DFT results

r2SCAN meta-GGA gives diffusion of the interstitial B along the (103)[010] symmetric tilt grain boundary in C11b WSi2 (remark: not checked against measurements) a segregation energy of the defect from the WSi₂ lattice interior (negative = trapped at the boundary) of -1.43 eV.